Simulation summary

According to SevenNet-0 (machine-learned potential), monoclinic SnPbGe3Si3 in Pm ((001) in-plane biaxial strain of +1.6%, no out-of-plane cell relaxation) (remark: without LO-TO splitting) has a highest zone-center phonon of 326 cm⁻¹.